Computed values

According to RPBE ΔSCF on r2SCAN+rVV10 geometries, a surface N atom (bonded to 3 Ta, and to Ta of the adsorbate; 0.1 Å above the adsorbate-free surface's top heavy atom) beside the adsorbed product of the step N-TaCl4* + H → N-TaCl3* + HCl (earlier: TaCl5 binds at N-H and loses Cl as HCl) on θ-TaN(0001), with a full layer of NH in the places of the next N (adsorbate coverage of 1.12 per nm²) (remark: its lab check passed, but had no case like this; an idealized termination; the program warned about the relaxation's electronic state; the slab is probably too thin, so it may be 0.4 eV off; the product may have lower forms) has a N 1s BE (vs. EF, one-point calibration to experiment) of 396.42 eV and an EB(N 1s) − EB(substrate N 1s) of -1.60 eV. At the HSE06 ΔSCF on r2SCAN+rVV10 geometries level, a surface F atom (bonded to Si, and to Zr of the adsorbate; level with the adsorbate-free surface's top heavy atom) beside reacted ZrCl4 (split into Cl3FZr (with F from the slab, on F) and Cl (on Si)) on Si(111), with one F on each top Si atom (coverage 0.87 per nm²) (remark: its lab check passed, but had no case like this; an idealized termination; other products may be lower) shows a F 1s binding energy (referenced to the vacuum level of the adsorbate-free surface, calibrated to one measured line) of 692.45 eV.